First-principles data

Task: estimate the HSEsol result for RhCuTe₄ in No. 10 (-1.6% uniaxial strain along [100]).
Answer: volume 24.0 Å³/atom

Q: What does r²SCAN give for Sr₃Ga₂SnSi in No. 44 (+2.25% shear strain between [001] and [100])?
A: The lowest optical phonon at the zone centre (negative if imaginary) is 58.83 cm⁻¹.

Task: estimate the HSE06 result for Ru4GeSi3 in R3 (at 8 GPa).
Answer: calculated smallest direct gap 0.823 eV

Q: What does LDA give for RbZnAs in No. 187?
A: The volume is 26.8 Å³/atom.

Task: estimate the LDA result for Cu₃Ag₃Al₂ in No. 189.
Answer: density of states within about 0.2 eV of the Fermi level 0.229 states/eV per atom

Task: estimate the PBEsol result for TaTi2MoP4 in Pmm2.
Answer: density of states within about 0.2 eV of the Fermi level 0.640 states/eV per atom, spin polarisation near the Fermi level -14.11 %, shear modulus (Hill average) 108.7 GPa, Young's modulus (Hill average) 271.0 GPa, largest spin moment on one atom 0.200 μB and Poisson's ratio (Hill average) 0.246

Task: estimate the HSE06 result for Ca2AlSn3Ge4 in Cm.
Answer: formation energy -0.20 eV/atom

Task: estimate the MACE-MPA-0 (machine-learned potential) result for Mg₂Zn₃S₃Se₂ in No. 8.
Answer: highest zone-centre vibration of the computed cell 329.6 cm⁻¹ and energy of mixing from Zn5S3Se2 and Mg5S3Se2 in the Cm structure 23.94 meV/atom

Task: estimate the DD-RSH-CAM result for Na6OTe2 in P-3m1.
Answer: calculated smallest direct gap 3.175 eV

Q: What does HSE06 give for Fe₂CrCSn in No. 123 (-1.5% uniaxial strain along [001]) (remark: doubtful)?
A: The volume is 14.0 Å³/atom.

Task: estimate the PBEsol result for TaVPd₂Si₄ in No. 123.
Answer: lowest optical phonon at the zone centre (negative if imaginary) 79.83 cm⁻¹

Q: What does LDA give for ZrTi2N in Cmmm?
A: The density of states within about 0.2 eV of the Fermi level is 0.451 states/eV per atom and the mean Fermi velocity is 3.680 10⁵ m/s.